MnNiF6 [R-3]; LDA+U; maximum local spin moment 2.883 Bohr magnetons
Mg2MnCdS2Te2 [Cm]; GGA-PBEsol; maximum local spin moment 4.215 Bohr magnetons; enthalpy of mixing ΔH_mix from the Pmc21 end members MgCdSTe and MgMnSTe -4.83 meV atom⁻¹
MnFe2Al [I4/mmm]; r²SCAN; maximum local spin moment 2.663 Bohr magnetons
Bi2InFeO6 [R3]; PBEsol+SOC; maximum local spin moment 3.920 Bohr magnetons; maximum on-site orbital magnetic moment (absolute value) 0.019 Bohr magnetons
HCrO2 [Cc]; WC; maximum local spin moment 2.701 Bohr magnetons
LiCrSe2 [P-3m1], (11-20) face, 10.9 Å film; HSE; maximum local spin moment 3.174 Bohr magnetons
Mn2ZnO6 [P-31m], (10-11) face, 11.9 Å film; HSE; maximum local spin moment 2.611 Bohr magnetons
GdCuO3 [Pnma], (100) face, 12.5 Å film; HISS; maximum local spin moment 6.939 Bohr magnetons